Simulation summary

amorphous InGaZnO4 (cooled at 3 K/ps), 24 Ga atoms, defect-free, quenched sample 3 by r²SCAN with semicore states (remark: such values missed their lab check; a learned potential made the glass) → site-averaged absolute value of C_Q for ⁷¹Ga (all Ga sites) 16.1 MHz, magnitude of the ⁷¹Ga quadrupole coupling constant C_Q averaged over the 15 atoms with 4 O nearest neighbors 16.7 MHz, magnitude of the ⁷¹Ga quadrupole coupling constant C_Q averaged over the 9 atoms with 5 O nearest neighbors 15.2 MHz
gaseous WCl2(NH2)⁺, triplet, cation of: amidodichlorotungsten by ωB97X-D3(BJ) (remark: a ground state's spin is unsure) → distance from the tungsten centre to a ligand chlorine atom 2.194 Å, W-N internuclear distance 1.867 Å, Cl-W-Cl bond angle 115 degrees, θ(Cl–W–N) 122 degrees
Cu (Fm-3m), interstitial O at the 1/2⟨110⟩ 60° dislocation, Burgers vector 1/2⟨110⟩, line along ⟨110⟩, glide plane (111), one defect per 7.6 Å of line by PBEsol → shortest bond length of O at the dislocation core 1.95 Å, Loewdin partial charge of the oxygen atom at the dislocation core -1.06 e, distance r from the core center, most stable site 3.2 Å, excess Voronoi volume of the lowest-energy site, evaluated in the undecorated dislocation core 4.4 %
the reaction CH2OH* → CHOH* + H* on Ru(10-15) by rev-vdW-DF2 (remark: this method missed its lab check) → E_TS − E_IS, with the adsorbed reactant as initial state 0.47 eV
individual Cu adatom on Ir(111) at +3% (tensile) in-plane biaxial strain by r²SCAN+rVV10 (remark: the program warned about an electronic state) → closest Ir separation at the energetically most favourable adsorption site 2.48 Å, height above the topmost atom of the clean surface at the most stable adsorption site 1.81 Å, Bader charge in the most favourable adsorption site 0.27 e, adatom local spin magnetic moment, magnitude, by Hirshfeld analysis at the energetically most favorable site 0.00 Bohr magnetons, energy cost of moving from the fcc to the hcp hollow -0.003 eV
amorphous HfO₂ with 6.7 OH per 100 Å² of surface, H2O adsorbed on a full inhibitor layer of benzenethiol (bound by PhSH + OH* → C6H5S* + H2O; 4.2 per nm²), surface cell area 1.19 nm² by transition-state theory on r²SCAN+rVV10 (remark: this method missed its lab check on layers' densities and losses; one patch of a glass that a learned potential made) → Arrhenius E_a for molecular desorption at 250 °C 1.01 eV, log10 A (s⁻¹), molecular desorption, 250 °C 16.5, 150 °C rate constant for desorption as the intact molecule, as log10(k/s⁻¹) 4.4, 250 °C rate constant for desorption as the intact molecule, as log10(k/s⁻¹) 6.8, 350 °C rate constant for desorption as the intact molecule, as log10(k/s⁻¹) 8.3, 450 °C rate constant for desorption as the intact molecule, as log10(k/s⁻¹) 9.4
surface of amorphous Al₂O₃, initially clean, on which O atoms at an areal density of 0.9 nm⁻² have each been replaced with 2 Cl, reaction O(surface) + Cl2(g) → 2 Cl(surface) + 1/2 O2(g), 1.11 nm² supercell by r²SCAN+rVV10 (remark: not checked against measurements; a rebuilt layer, which a real surface needn't reach; one patch of a glass that a learned potential made) → cumulative average reaction energy up to this coverage, starting from zero -1.66 eV
gas-phase reaction Ir(C5Me5)(chd) + H2 → IrH(chd) + C5Me5H, chd: 1,3-cyclohexadiene by CCSD(T)//PBE0-D3(BJ) (remark: not checked against measurements) → enthalpy change of the reaction at 298 K 264.2 kJ mol⁻¹
EtSH adsorbed on W(110), with half a layer of O in threefold hollows (2×1), coverage 0.88 × 10¹⁴ cm⁻², molecular state by r²SCAN+rVV10 (remark: not checked against measurements; at best metastable, as a reacted form is lower in r2SCAN+rVV10) → energy of adsorption, negative when adsorption is favorable -1.26 eV
reaction Mo(PhEt)2* → Mo(cyclo[C(CHCH3)CHCHCHCHCH])(PhEt)* + H* on Mo(321), PhEt: ethylbenzene by harmonic transition-state theory on rev-vdW-DF2 (remark: this method missed its lab check on barriers; close to its periodic image, so may depend on the cell's size) → log10 of the site-normalized backward rate constant in s⁻¹ at unit coverages, 300 °C 2.9
amorphous 1:1:2 indium-gallium-zinc oxide, In atom (bonded to 5 O; 3.47 Å from the defect) at an O vacancy holding one H (charge +1; as H on metal; the missing O was bonded to 1 In and 2 Zn; nearest metals Zn at 1.8 Å, Zn at 1.9 Å, In at 2.8 Å, Zn at 2.8 Å and Zn at 3.3 Å) by r2SCAN (remark: such values missed their lab check, which had only other elements; a learned potential made the glass) → ¹¹⁵In NMR quadrupolar coupling parameter C_Q 306 MHz, electric field gradient asymmetry parameter 0.82
pristine rhodium (111) substrate, Cl atom (in CH3Cl2Si; bonded to Si, and to Rh of the surface; one of 2 alike) of reacted SiMeCl3 (split into CH3Cl2Si (on Rh) and Cl (on Rh)), coverage 1.01 × 10¹⁴ cm⁻² by r²SCAN ΔSCF on r²SCAN+rVV10 geometries (remark: its lab check passed, but had no case like this; other products may be lower) → Cl 2p3/2 BE (vs. E_F, one-point calibration to experiment) 199.07 eV